| compound | symmetry | case | theory | remark | specific surface energy [J/m^2] |
|---|---|---|---|---|---|
| TiNb2 (101) surface | #139 | 12.4 Å film | optB88-vdW | doubtful: it includes the strain energy of another functional's geometry | 2.18 |
| Ta5Co (010) surface | #65 | 13.3 Å film | r2SCAN meta-GGA | - | 2.69 |
| IrAl3 (0001) surface | #194 | 3.9 Å film | HSE06 hybrid DFT | doubtful: it includes the strain energy of another functional's geometry | 1.84 |
| Ag4CuZn5 | P4/mmm | (110) surface, 8.4 Å film | r²SCAN+SOC | doubtful: it includes the strain energy of another functional's geometry | 1.07 |
| BaNi3 (11-20) surface | #166 | 6.1 Å film | r²SCAN+rVV10 | - | 1.36 |
| YAu2Ga2 (100) surface | #139 | 4.0 Å film | DFT-LDA | doubtful: it includes the strain energy of another functional's geometry | 1.49 |
| Hf2CBi (11-20) surface | #194 | 5.1 Å film | r²SCAN+SOC | doubtful: it includes the strain energy of another functional's geometry | 1.68 |
| MoRuAl4 (010) surface | #65 | 8.5 Å film | PET-OMAD-S (machine-learned potential) | - | 1.29 |
| YCuBi2 (100) surface | #129 | 6.7 Å film | r2SCAN meta-GGA | - | 0.70 |
| Ba2Bi2O2Te3 | C2/m | (010) surface, 4.3 Å film | GGA-PBEsol | - | 0.39 |
| Ti5VGa6 (001) surface | #71 | 17.5 Å film | PET-OMat-S (machine-learned potential) | - | 1.32 |
| CuIn2PSe2 (100) surface | #119 | 10.3 Å film | SevenNet-0 (machine-learned potential) | - | 0.40 |
| Cs2CaCdI6 (10-10) surface | #164 | 21.4 Å film | HSE06 hybrid DFT | - | 0.05 |
| Ba3Zn4Ge2 (110) surface | #12 | 8.2 Å film | HSE06 hybrid DFT | doubtful: it includes the strain energy of another functional's geometry | 0.75 |
| YNiGa (010) surface | #62 | 4.2 Å film | SevenNet-0 (machine-learned potential) | - | 1.00 |
| TlCdAsBr6 (11-20) surface | #149 | 10.4 Å film | HISS+SOC | doubtful: it includes the strain energy of another functional's geometry | 0.04 |